Computed values

## Rh(CO)2 + SiCl4 abstraction channel of the gas-phase RhCl(CO)2 + SiCl3 reaction
PBE0-D3(BJ)//ωB97X-D3(BJ) results
remark: the same calculation in ωB97M-V missed its lab check on activation energies; the saddle lies below the separated products; part of the path wasn't followed, so the barrier may be higher
transition-state enthalpy at 298 K (relative to the separated reactants, doublet path): -104.3 kJ/mol

## the gas-phase reaction Hf(N(CH3)2)3Cp + cyclo[OSiH2OSiH2] → Hf(OSiH2OSiH2N(CH3)2)(N(CH3)2)2Cp, second reactant: a molecular model of a siloxane ring of two Si; surface modeled: silica
PW6B95-D3(BJ)//ωB97X-D3(BJ) results
remark: not checked against measurements
enthalpy of the singlet transition state for step 2 of 2 relative to the separated reactants at 298 K: -119.1 kJ/mol

## insertion channel of the gas-phase SiCl2 + TiBr4 reaction leading to Ti(SiBrCl2)Br3
PW6B95-D3(BJ)//ωB97X-D3(BJ) results
remark: the same calculation in ωB97M-V missed its lab check on activation energies; part of the path wasn't followed, so the barrier may be higher
298 K enthalpy of the transition structure on the singlet PES relative to infinitely separated reactants: 7.8 kJ/mol

## gas-phase protolysis Mo(CH2CHCH2)Cp(CO)2 + HI → MoCpI(CO)2 + CH3CHCH2
ωB97M-V//ωB97X-D3(BJ) results
remark: this method missed its lab check on activation energies; DFT didn't confirm the whole path; part of the path wasn't followed, so the barrier may be higher
298 K enthalpy of the transition structure on the singlet PES relative to infinitely separated reactants: 55.6 kJ/mol

## gas-phase reaction HfCpCl3 + SiH3OSiOSiH3 → Hf(SiCl(OSiH3)2)CpCl2, second reactant: a molecular model of a twofold Si, which is a silylene; surface modeled: silica
r2SCAN-D4//ωB97X-D3(BJ) results
remark: not checked against measurements; another of the model's groups binds in the highest saddle, which may lie too low
enthalpy of the singlet transition state for step 1 of 2 relative to the separated reactants at 298 K: -31.5 kJ/mol

## MoOCl3 + BH3 → MoH(BH2O)Cl3 (addition, gas phase)
PW6B95-D3(BJ)//ωB97X-D3(BJ) results
remark: not checked against measurements; part of the path wasn't followed, so the barrier may be higher
transition-state enthalpy at 298 K (relative to the separated reactants, doublet path, step 2 of 2): -24.8 kJ/mol

## gas-phase formation of Rh(SiHCl2)(CO)2 and HCl from RhCl(CO)2 and SiH2Cl2 by silylation
CCSD(T)//ωB97X-D3(BJ) results
remark: not checked against measurements; a lower saddle may exist; its basis overbinds saddles with such heavy atoms, so the barrier is probably too low
enthalpy of the singlet transition state for step 1 of 2 relative to the separated reactants at 298 K: -47.6 kJ/mol

## gas-phase ligand exchange Mo(N(CH3)2)4 + BH3 → MoH(N(CH3)2)3 + BH2N(CH3)2
PBE0-D3(BJ)//ωB97X-D3(BJ) results
remark: not checked against measurements
enthalpy of the singlet transition state for step 2 of 2 relative to the separated reactants at 298 K: -94.8 kJ/mol

## the gas-phase ligand exchange Ir(acac)(CO)2 + Si2H6 → IrH(CO)2 + CH3C(O)CHC(CH3)OSiH2SiH3, acac: acetylacetonate
PBE0-D3(BJ)//ωB97X-D3(BJ) results
remark: not checked against measurements
enthalpy of the singlet transition state for step 1 of 2 relative to the separated reactants at 298 K: 62.0 kJ/mol

## gas-phase silylation Ir(acac)(CO)2 + SiH4 → Ir(SiH3)(CO)2 + Hacac, Hacac: acetylacetone (enol), acac: acetylacetonate
PBE0-D3(BJ)//ωB97X-D3(BJ) results
remark: not checked against measurements
enthalpy of the singlet transition state for step 1 of 2 relative to the separated reactants at 298 K: 52.4 kJ/mol

## homogeneous gas-phase protolytic reaction between Rh(CH2CHCH2)(CO)2 and HI producing RhI(CO)2 and CH3CHCH2
PW6B95-D3(BJ)//ωB97X-D3(BJ) results
remark: the same calculation in ωB97M-V missed its lab check on activation energies
enthalpy of the singlet transition state for step 1 of 2 relative to the separated reactants at 298 K: 17.1 kJ/mol

## gas-phase formation of TiHF3 and AlH2F from TiF4 and AlH3 via ligand exchange
ωB97M-V//ωB97X-D3(BJ) results
remark: not checked against measurements
enthalpy of the singlet transition state for step 2 of 2 relative to the separated reactants at 298 K: -60.3 kJ/mol

## gas-phase formation of Rh(SiH3)(CO)2 and CH3CHCH2 from Rh(CH2CHCH2)(CO)2 and SiH4 by silylation
ωB97M-V//ωB97X-D3(BJ) results
remark: not checked against measurements
enthalpy of the singlet transition state for step 1 of 2 relative to the separated reactants at 298 K: 23.7 kJ/mol

## MoF6 + Al(N(CH3)2)3 → Mo(N(CH3)2)F5 + Al(N(CH3)2)2F (ligand exchange, gas phase)
r2SCAN-D4//ωB97X-D3(BJ) results
remark: not checked against measurements
enthalpy of the singlet transition state for step 2 of 2 relative to the separated reactants at 298 K: -133.1 kJ/mol

## gas-phase formation of Ga(CH3)2Cl and Ti(CH3)Cl3 from Ga(CH3)3 and TiCl4 via ligand exchange
PW6B95-D3(BJ)//ωB97X-D3(BJ) results
remark: not checked against measurements; a lower saddle may exist
enthalpy of the singlet transition state for step 2 of 2 relative to the separated reactants at 298 K: 2.6 kJ/mol

## gas-phase reaction Si(CH3)3(N(CH3)2) + Si(NH2)4 → Si(CH3)3(NH2) + Si(NH2)3(N(CH3)2), second reactant: a molecular model of an amino group; surface modeled: silicon nitride
ωB97M-V//ωB97X-D3(BJ) results
remark: not checked against measurements
enthalpy of the singlet transition state for step 2 of 2 relative to the separated reactants at 298 K: 103.6 kJ/mol